First-principles data

bare Au(111), ordered monolayer of the amine C6H7N (R-NH2 → RNH2*, R = phenyl), 4.58 molecules per nm², 2 per cell / r²SCAN+rVV10 on rev-vdW-DF2 geometries (remark: not checked against measurements; without the herringbone reconstruction; no molecule is bonded to the surface) / reaction energy per molecule relative to the uncoated surface and gas-phase molecules (negative = favorable) -0.86 eV
clean NiAl(110) surface, ordered monolayer of the phosphonic acid C8H19O3P (R-PO(OH)2 → RPO3* + H2, R = octyl), 1-molecule cell, 4.33 molecules/nm² / r²SCAN+rVV10 on rev-vdW-DF2 geometries (remark: not checked against measurements) / reaction energy per molecule relative to the uncoated surface and gas-phase molecules (negative = favorable) -2.79 eV / φ (uncoated substrate) 4.90 eV
bare Rh(111) substrate, ordered monolayer of the thiol C11H24S (R-SH → RS* + ½ H2, R = undecyl), 1-molecule cell, 4.02 molecules/nm² / rev-vdW-DF2 (remark: not checked against measurements) / reaction energy per molecule relative to the uncoated surface and gas-phase molecules (negative = favorable) -2.89 eV / area-normalised energy of reaction between the uncoated substrate and the vapour (negative when exothermic) -11.6 eV/nm² / φ (uncoated substrate) 5.47 eV
bare m-WO3(001) surface, ordered monolayer of the phosphonic acid C6H2F5O3P (R-PO(OH)2 → RPO3H* + H*, R = pentafluorophenyl, H* on a surface anion), 1-molecule cell, 1.84 molecules/nm² / optB88-vdW on rev-vdW-DF2 geometries (remark: not checked against measurements; protons moved, so the layer isn't quite the equation's product) / reaction energy per molecule relative to the uncoated surface and gas-phase molecules (negative = favorable) -2.42 eV
bare TiO2(110) in the rutile structure, ordered monolayer of the phosphonic acid C18H39O3P (R-PO(OH)2 → RPO3H* + H*, R = octadecyl, H* on a surface anion), 2-molecule cell, 3.49 molecules/nm² / BEEF-vdW on rev-vdW-DF2 geometries (remark: not checked against measurements; sensitive to the slab's thickness; protons moved, so the layer isn't quite the equation's product) / reaction energy per molecule relative to the uncoated surface and gas-phase molecules (negative = favorable) -2.95 eV
bare Pd(111) substrate, ordered monolayer of the amine C6H7N (R-NH2 → RNH2*, R = phenyl), 2-molecule cell, 4.36 molecules/nm² / optB88-vdW on rev-vdW-DF2 geometries (remark: not checked against measurements; r2SCAN+rVV10's magnetism here may be an artefact; not every molecule is bonded to the surface) / reaction energy per molecule relative to the uncoated surface and gas-phase molecules (negative = favorable) -1.26 eV
bare Ir(111) substrate, ordered monolayer of the phosphonic acid C11H26NO3P (R-PO(OH)2 → RPO3H* + ½ H2, R = 11-aminoundecyl), 1-molecule cell, 5.24 molecules/nm² / rev-vdW-DF2 (remark: not checked against measurements; a thicker slab probably binds a little more strongly) / reaction energy per molecule relative to the uncoated surface and gas-phase molecules (negative = favorable) -2.08 eV / area-normalised energy of reaction between the uncoated substrate and the vapour (negative when exothermic) -10.9 eV/nm²
bare Ru(10-10) substrate, ordered monolayer of the carboxylic acid C13H26O2 (R-COOH → RCOO* + ½ H2, R = dodecyl), 2-molecule cell, 3.49 molecules/nm² / r²SCAN+rVV10 on rev-vdW-DF2 geometries (remark: not checked against measurements) / reaction energy per molecule relative to the uncoated surface and gas-phase molecules (negative = favorable) -2.87 eV / φ (uncoated substrate) 4.83 eV
bare Ta(110), ordered monolayer of the carboxylic acid C7HF5O2 (R-COOH → RCOO* + ½ H2, R = pentafluorophenyl), 4.35 molecules per nm², 2 per cell / rev-vdW-DF2 (remark: not checked against measurements; a carboxylate has bent over, and binds through its carbon too) / reaction energy per molecule relative to the uncoated surface and gas-phase molecules (negative = favorable) -3.69 eV / area-normalised energy of reaction between the uncoated substrate and the vapour (negative when exothermic) -16.0 eV/nm²
bare Cu(100) substrate, ordered monolayer of the carboxylic acid C7H5F9O2 (R-COOH → RCOO* + ½ H2, R = 1H,1H,2H,2H-perfluorohexyl), 1-molecule cell, 3.16 molecules/nm² / r²SCAN+rVV10 on rev-vdW-DF2 geometries (remark: not checked against measurements) / reaction energy per molecule relative to the uncoated surface and gas-phase molecules (negative = favorable) -1.68 eV / φ (uncoated substrate) 4.66 eV
unpassivated (0001) face of hexagonal La2O3, ordered monolayer of the alcohol C10H5F17O (R-OH → RO* + H*, R = 1H,1H,2H,2H-perfluorodecyl, H* on a surface anion), 2-molecule cell, 3.74 molecules/nm² / BEEF-vdW on rev-vdW-DF2 geometries (remark: not checked against measurements; includes a rearrangement of the surface) / reaction energy per molecule relative to the uncoated surface and gas-phase molecules (negative = favorable) -1.77 eV
bare AlN(10-10), ordered monolayer of the amine C8H19N (R-NH2 → RNH2*, R = octyl), 4.32 molecules per nm², 2 per cell / rev-vdW-DF2 (remark: not checked against measurements; protons moved, so the layer isn't quite the equation's product) / reaction energy per molecule relative to the uncoated surface and gas-phase molecules (negative = favorable) -3.01 eV / area-normalised energy of reaction between the uncoated substrate and the vapour (negative when exothermic) -13.0 eV/nm²